Calculated properties

TeO2 (space group P-1) / r2SCAN+rVV10 and r2SCAN / strongest infrared line: 239 cm-1 / strongest infrared line's intensity: 359 km/mol / total infrared intensity: 3219 km/mol / highest polar longitudinal frequency: 756 cm-1
magnesium nickel iron oxide MgNiFe4O8 (space group C2/m) / r2SCAN+U and HSE06 / strongest infrared line: 338 cm-1 / strongest infrared line's intensity: 2244 km/mol / total infrared intensity: 11464 km/mol / highest polar longitudinal frequency: 720 cm-1